DFT results

[PBEsol] Al0.75Sc0.25N (wurtzite), Zn content 2.08% and Hf content 2.08% of cation sites, relaxed lattice parameters and positions (zero stress), one Al34Sc12HfZnN48 SQS, no configurational averaging (remark: the same calculation in HSE06 missed its lab check): computed band gap (counting any defect levels) = 3.21 eV
[PBEsol] Sr-doped monoclinic ZrO2 (P21/c) with Sr on 6.25% of cation sites and charge-compensating vacancies on 3.12% of O sites, relaxed lattice parameters and positions (zero stress), one Zr30Sr2O62 SQS, no configurational averaging (remark: not checked against measurements): computed band gap (counting any defect levels) = 3.38 eV
[PBEsol] w-Al0.75Sc0.25N with 2.08% of the anion sites occupied by C and 2.08% by O, relaxed lattice parameters and positions (zero stress), one Al36Sc12CN46O SQS, no configurational averaging (remark: the same calculation in HSE06 missed its lab check): computed band gap (counting any defect levels) = 2.62 eV
[HSE06 on r²SCAN+rVV10 geometries] tetragonal (P42/nmc) phase of Hf0.5Zr0.5O2 doped with Cd on 9.38% of cation sites, with 4.69% of the O sites vacant for charge compensation, relaxed lattice parameters and positions (zero stress), one Zr15Hf14Cd3O61 SQS, no configurational averaging (remark: not checked against measurements; the tetragonal cell is distorted, and is tetragonal only on average): computed band gap (counting any defect levels) = 4.87 eV
[r2SCAN] tetragonal (P42/nmc) ZrO2 with Ga on 6.25% of the cation sites and Nb on 6.25% of the cation sites, stress-free, one quasi-random Zr28Ga2Nb2O64 cell (remark: not checked against measurements): computed band gap (counting any defect levels) = 3.68 eV
[PBEsol] Ruddlesden-Popper Sr3Ti2O7 supercell (2 f.u.) containing 2 La on the Sr sublattice and 2 Al on the Ti sublattice, most stable of the configurations tested, unstressed P21/m structure (remark: not checked against measurements; its symmetry isn't settled): computed band gap = 2.98 eV
[r²SCAN+rVV10] Hf0.5Zr0.5O2 + 37.5 at.% Ti (cation basis), orthorhombic Pbca, antipolar, relaxed lattice parameters and positions (zero stress), one Ti12Hf10Zr10O64 SQS, no configurational averaging (remark: not checked against measurements): computed band gap (counting any defect levels) = 2.89 eV
[HSE06 on r²SCAN+rVV10 geometries] α-PbO2-type TiO2 with 2 N for O and 1 O vacancy in 8 formula units, minimum-energy configuration among those examined, symmetry P1, at zero applied stress (remark: not checked against measurements; the α-PbO2-type cell is partly reconstructed; the α-PbO2-type cell's phonons weren't tested): computed band gap = 3.69 eV
[optB86b-vdW] an antiparallel bilayer of PtSe2 in AbC AcB stacking, under a vertical pressure of 8 GPa, sites lettered from the bottom, anions in capitals (remark: not checked against measurements): computed band gap = 0.28 eV
[HSE06 on r²SCAN+rVV10 geometries] HfO2 (Pca2₁), (001) film, equibiaxial strain -1% (tensile positive) (remark: not checked against measurements): computed band gap = 6.16 eV
[HSE06 on r²SCAN+rVV10 geometries] wurtzite Al0.75Sc0.25N with B on 8.33% of the cation sites, (0001) film at -3% biaxial strain, one quasi-random Al32Sc12B4N48 cell (remark: this method missed its lab check): computed band gap (counting any defect levels) = 3.63 eV
[HSE06 on r²SCAN+rVV10 geometries] wurtzite-structure Al0.67Sc0.33N with 8.33% of its cation sites occupied by Y, (0001) film, biaxial strain ε = -2%, one quasi-random cation arrangement in an Al28Sc16Y4N48 cell (remark: this method missed its lab check): computed band gap (counting any defect levels) = 4.39 eV